Compound  Symmetry  System  Functional  Result
Zn2Mg5O7  C2/m, #12  -  rigid-ion Morse (force field)  cell volume per atom 9.4 Å³/atom
CdCl2-type NiCl2  -  2D sheet, 2 layers  rev-vdW-DF2  maximum local spin moment 1.423 μB